Simulation summary

Crystal  Case  Functional  Result
gas-phase reaction FeCpI(CO)2 → FeCpI(CO) + CO  -  PBE0-D3(BJ)  d_reactant(Fe-C), leaving ligand 1.763 angstrom; total Wiberg-Mayer bond index to the leaving ligand 0.89; k_rel (relaxed force constant) of the bond undergoing dissociation 303 N/m; q_Bader(leaving ligand) in the reactant -0.13 e; De (frozen fragment geometries) 166 kJ mol⁻¹
gas-phase reaction Fe(C2Me2)(CO)4 → Fe(CO)4 + butyne  C2Me2: 2-butyne, butyne: 2-butyne  PBE0-D3(BJ)  d_reactant(Fe-C), leaving ligand 2.084 angstrom; total Wiberg-Mayer bond index to the leaving ligand 0.71; q_Bader(leaving ligand) in the reactant -0.10 e; De (frozen fragment geometries) 212 kJ mol⁻¹